Crystal, Space group, Case, Theory, Remark, Result
Ag4CuIn3, P3m1, "neutral Ag vacancy (site 3 of 4), 32-atom cell, from the pure elements", HSE06, doubtful: it includes the strain energy of another functional's geometry, formation enthalpy 0.74 eV
Au5Ag, Cmmm, "Pd substituting for Ag, 1 in 6", PBEsol, -, DOS near E_F (about ±0.4 eV) 0.290 states/eV per atom